Computed values

We ran RPBE//r2SCAN+rVV10 on methanesulfonic acid adsorbed on clean Ru(0001) (1.01 nm² supercell) (remark: not checked against measurements; a lower, reacted state exists) and found that its non-dissociative adsorption energy (negative if bound) is 0.19 eV.

We ran rev-vdW-DF2//r2SCAN+rVV10 on dichlorobis(cyclopentadienyl)hafnium adsorbed on a full inhibitor layer of acetylacetone (enol) (bound by Hacac → C5H7O2* + ½ H2; 2.7 per nm²) on bare Cu(111) (1.48 nm² cell) (remark: not checked against measurements; the inhibitors move aside, over an unknown barrier) and found that its non-dissociative adsorption energy (negative if bound) is -0.67 eV.

When tricarbonyl(trimethylenemethane)ruthenium adsorbed on a full inhibitor layer of (dimethylamino)dimethyl(octyl)silane (bound by SiMe2(nOct)(NMe2) + H* → SiC10H23* + C2H7N; 0.7 per nm²) on model SiOCH: methylated a-SiO2, 2.8 Si-CH3 nm⁻², 1.4 OH nm⁻² (1.45 nm² supercell) is calculated with r2SCAN+rVV10 (remark: not checked against measurements; one patch of a glass that a learned potential made; the slab may have a lower form), the non-dissociative adsorption energy (negative if bound) is -0.53 eV.

We ran ωB97M-V//r2SCAN+rVV10 on Mo(CO)6 adsorbed on a full inhibitor layer of acetic acid (bound by AcOH + NH2* → C2H3O2* + NH3; 4.3 per nm²) on amorphous Si3N4 with 4.3 NH2 and 4.3 NH per nm² (1.16 nm² cell) (remark: not checked against measurements; one patch of a glass that a learned potential made; the slab has a lower form) and found that its non-dissociative adsorption energy (negative if bound) is -0.68 eV.